Calculated properties

DFT-PBEsol predicts that BaGeBr6 (Fm-3m) has a lowest q = 0 optical phonon frequency ν<sub>opt</sub> (minus sign if imaginary) of -31.89 cm⁻¹ and an optical anisotropy Δn (n<sub>e</sub> − n<sub>o</sub>) of 0.000. WC gives ordered Nb<sub>0.5</sub>Ta<sub>0.5</sub>C (P3m1) a density of states within about 0.4 eV of the Fermi energy of 0.437 states/eV per atom. PET-OMat-S (machine-learned potential) gives Ni<sub>3</sub>Al<sub>3</sub>Si (R-3m) an elastic constant C<sub>44</sub> of 69.61 GPa, an isotropic Poisson ratio (VRH) of 0.275, a v<sub>L</sub> (polycrystal) of 6.943 km s⁻¹, a transverse sound velocity v<sub>t</sub> of the polycrystalline aggregate of 3.867 km s⁻¹ and a Θ<sub>D</sub> (elastic) of 545.2 K. hybrid DFT (HSE06) gives TiV<sub>2</sub>Cr (Fm-3m) a cell volume per atom of 13 A^3/atom. MACE-MPA-0 (machine-learned potential) gives LiCa<sub>2</sub>CuO<sub>4</sub> (P4/mmm) an elastic constant C<sub>44</sub> of 39.54 GPa, an isotropic Poisson ratio (VRH) of 0.264, a v<sub>L</sub> (polycrystal) of 7.181 km s⁻¹, a transverse sound velocity v<sub>t</sub> of the polycrystalline aggregate of 4.069 km s⁻¹ and a Θ<sub>D</sub> (elastic) of 589.3 K. WC predicts that ordered NaSi<sub>0.75</sub>Ge<sub>0.25</sub> (Pmm2) has a density of states within about 0.2 eV of the Fermi energy of 0.262 states/eV per atom. DFT (r2SCAN) predicts that Cs2CrBr6 (Fm-3m) (+3% uniaxial strain along [110]) has a cell volume per atom of 35 A^3/atom. DFT (r2SCAN) predicts that Pb4Ga4GeS12 (P-421c) has a lowest q = 0 optical phonon frequency ν<sub>opt</sub> (minus sign if imaginary) of 28.96 cm⁻¹. hybrid DFT (HSE06) predicts that BeHg2ZnTe4 (P-4m2) has an elastic constant C<sub>33</sub> of 68.00 GPa, an elastic constant C<sub>44</sub> of 28.52 GPa, an isotropic Poisson ratio (VRH) of 0.301, a v<sub>L</sub> (polycrystal) of 3.333 km s⁻¹, a transverse sound velocity v<sub>t</sub> of the polycrystalline aggregate of 1.779 km s⁻¹ and a Θ<sub>D</sub> (elastic) of 190.1 K. HSE06@PBE gives In<sub>4</sub>CO<sub>4</sub> (Cmc2<sub>1</sub>) a calculated min. direct gap of 2.249 eV. hybrid DFT (HSE06) gives La6InGa2 (P-62m) a heat of formation of -0.5 eV/atom. DFT-PBEsol predicts that TiAu<sub>2</sub>Al (P4/mmm) has a density of states within about 0.2 eV of the Fermi energy of 0.625 states/eV per atom, a mean carrier speed at the Fermi energy of 4.887 10⁵ m/s, a spin polarisation in the vicinity of the Fermi level of 0.58 % and a maximum local spin moment of 0.753 μ_B.